Compound & Space group & System & Theory & Remark & Result & experiment \\
\hline
4H-SiC & P6$_{3}$mc & - & MS2 & doubtful: it includes the strain energy of another functional's geometry & formation energy -0.3 eV per atom & formation enthalpy -66.6 kJ/mol (4H) \\
ordered Ge$_{0.125}$Si$_{0.875}$ & Pm & neutral missing Ge atom (site 2 of 2), Ge-rich limit, 32-atom supercell & rev-vdW-DF2 & doubtful: it includes the strain energy of another functional's geometry & formation energy 3.2 eV & - \\
CsSnICl$_{2}$ & P4/mmm & - & DFT (r2SCAN) & - & hole mass (harmonic mean over directions) 0.071 m_e & - \\
HfMoN$_{2}$ & P$\bar{6}$m2 & neutral missing N atom (next to 2 Hf and 3 Mo), 32-atom host supercell & DFT-PBEsol & - & mean outward shift of the defect site's first shell of neighbours 0.069 Å; largest shift of a host atom 0.114 Å & - \\
hexagonal close-packed Zn(10$\bar{1}$0) surface & - & thickness t = 13.7 Å & PET-OMat-S (machine-learned potential) & - & surface energy 0.6 J/m² & Zn (P63/mmc): mean surface energy 0.83 J/m² (at melting point) \\
tetragonal WSi$_{2}$ & - & substitutional vanadium impurity at the W site, -1.2% (001) epitaxial strain, dopant fraction 1/9 & DFT-PBEsol & - & substitution energy -0.4 eV & - \\
TaSiAs & P4/nmm & neutral Si antisite on the Ta site, 24-atom host supercell & DFT (r2SCAN) & - & mean outward shift of the defect site's first shell of neighbours 0.007 Å; largest shift of a host atom 0.098 Å & - \\
ordered In$_{0.5}$Ga$_{0.5}$Sb(11$\bar{2}$0) surface & P3m1 & thickness t = 6.7 Å & DFT-PBEsol & - & electron affinity 4.4 eV & - \\
1T-SnSSe & - & 2D slab, 5L & DFT (LDA) & - & cleavage energy 0.2 J/m² & - \\
3R-MoS$_{2}$ & - & 2D slab, 2L & HSE06@PBE & - & calculated band gap 1.8 eV & - \\
MgInAlO$_{4}$ & R3m & - & DFT-PBE & - & volume 12 Å³ per atom & - \\
Ba$_{2}$TiNbO$_{6}$ & P4/mmm & substitutional Sn impurity at the Ti site, site fraction 1/4 & DFT-PBE & - & substitution energy 5.0 eV & - \\
FeNi(11$\bar{2}$0) surface & R$\bar{3}$m & thickness t = 5.0 Å & DFT (LDA) & - & density of states within about 0.2 eV of the Fermi level 1.118 states/eV per atom; spin polarisation near the Fermi level -67.04 %; largest spin moment on one atom 3.127 μB & - \\
fluorite-type CoSi$_{2}$(110) surface & Fm$\bar{3}$m & thickness t = 9.5 Å & DFT-PBEsol & - & work function 4.9 eV & CoSi2 (Fm-3m): work function 4.55 eV (polycrystal) \\
ordered Ga$_{0.6}$Al$_{0.4}$P$_{0.4}$As$_{0.6}$(11$\bar{2}$0) surface & R3m & thickness t = 6.0 Å & SevenNet-l3i5 (machine-learned potential) & - & surface energy 0.7 J/m² & - \\
face-centered cubic Rh & - & neutral He interstitial, vs. pure elements, 27 atoms/cell & DFT (r2SCAN) & - & formation energy 5.2 eV & - \\